Crystal  Symmetry  System  Theory  Result
Li$_{28}$Zr$_{17}$N$_{32}$  Cm  -  DFT (r2SCAN)  crystal density 4.49 g cm⁻³; E$_{hull}$ (compound itself excluded from the hull) 26 meV atom⁻¹; atomisation energy per atom 5.17 eV per atom
AlSe  P63/mmc  -  r²SCAN+rVV10  bulk modulus B 31 GPa
SrCa$_{3}$Se$_{2}$S$_{2}$  I4/mmm  -  r²SCAN+rVV10  bulk modulus B 56 GPa
LaNiGe$_{3}$ (100) surface  I4mm  no spin  DFT (r2SCAN)  workfunction 3.84 eV
AcAl$_{2}$  P6/mmm  -  DFT (PBEsol)  cell volume per atom 27.0 Å³ per atom
Ta$_{16}$Os$_{16}$Ir$_{16}$Zn$_{15}$Al  I-43m  -  DFT (r2SCAN)  E$_{form}$ -0.47 eV per atom
A15 Zr$_{3}$Sn (210) surface  -  -  DFT (r2SCAN)  surface energy 1.58 J m-2
W$_{2}$NiRu  Cmcm  -  DFT (r2SCAN)  net spin moment 0.00 μ_B/atom
InGaTeSe  P6$_{3}$mc  -  r²SCAN+rVV10  cell volume per atom 29.8 Å³ per atom
Ca$_{9}$Mo$_{2}$O$_{9}$  I4/mmm  -  DFT (r2SCAN)  cell volume per atom 14.1 Å³ per atom
GdSb$_{8}$(BF$_{4}$)$_{7}$F$_{36}$ (120) surface  Pm  -  r²SCAN+rVV10  surface energy 0.15 J m-2
Nb2CoAl3  P63/mmc  -  DFT (r2SCAN)  average formation energy E$_{f}$ for a vacancy set 2.64 eV
HPO$_{3}$  P2$_{1}$  -  r²SCAN+U+rVV10  bulk modulus B 24 GPa
LaNi$_{2}$Zn$_{3}$ (100) surface  Pnma  no spin  DFT (r2SCAN)  workfunction 4.13 eV
FeHfTe  F-43m  -  hybrid DFT (HSE06)  calculated direct band gap 2.36 eV; calculated E$_{g}$ (with SOC) 1.82 eV
CsScHf$_{3}$Te$_{2}$S$_{6}$  P-3m1  -  r²SCAN+rVV10  calculated energy gap 0.77 eV